DFT results

We ran PBEsol+DMFT on Ni substituting for Ru in RuCo6 (R-3m) (25% Ni) and found that its largest lasting moment of a d shell in the paramagnet is 0.717 μB and its largest instantaneous moment of a d shell is 1.610 μB.
We ran DFT (PBEsol) on Be substituting for Ru in B2 RuAl (Pm-3m) (1 in 16) and found that its density of states within about 0.4 eV of the Fermi level is 0.694 states/eV per atom.
When Nb substituting for Pt in PtTe2 (C2/m) (1 in 12) is calculated with rVV10, the lattice constant a is 6.921 Å, the lattice constant b is 4.040 Å, the lattice constant c is 6.518 Å, the mean distance from the doped site to its 6 nearest neighbours is 2.863 Å and the change in volume per atom is 0.270 %.
When the Cl_F defect in CsCl-type potassium fluoride (on 1 of 16 sublattice sites) is calculated with DFT (PBEsol), the substitution energy is 2.01 eV.
We ran HSE06 hybrid DFT on the Va_Y^0 defect (site 2 of 3) in rhombohedral La3Y5S8 (R-3m, rhombohedral) (vs. pure elements, 32 atoms/cell) (remark: doubtful: it includes the strain energy of another functional's geometry) and found that its formation energy is 1.01 eV.
When the Au_Ni defect in cubic MgTiNi4 (F-43m, cubic) (on 1 of 16 sublattice sites) is calculated with r2SCAN meta-GGA, the lattice constant a is 6.739 Å, the mean distance from the doped site to its 6 nearest neighbours is 2.487 Å and the change in volume per atom is 3.087 %.
We ran HSE06 hybrid DFT on the (110) surface of Ti6Ni2N (C2/m) (11.4 Å film) (remark: doubtful: it includes the strain energy of another functional's geometry) and found that its surface energy is 2.40 J/m².
We ran DFT (PBEsol) on the (001) scheelite holmium orthovanadate surface (5.5 Å thick layer) and found that its surface energy is 0.68 J/m².
When monoclinic Mg4W3TeO16 (C2, monoclinic) is calculated with HSE06 hybrid DFT, the formation energy is -2.28 eV per atom.
We ran HSE06 hybrid DFT on Co2Zr2TiGe4 (Cm) (remark: doubtful: it includes the strain energy of another functional's geometry) and found that its formation energy is -0.51 eV per atom.
We ran DFT (PBEsol) on orthorhombic ordered CdS0.5Te0.5 (Pmc21, orthorhombic) and found that its volume is 29.1 Å³ per atom.
When the (010) monoclinic Sr2Pd2Zn3 surface (C2/m, monoclinic) (10.3 Å thick layer) is calculated with HSEsol, the calculated band gap is 0.00 eV.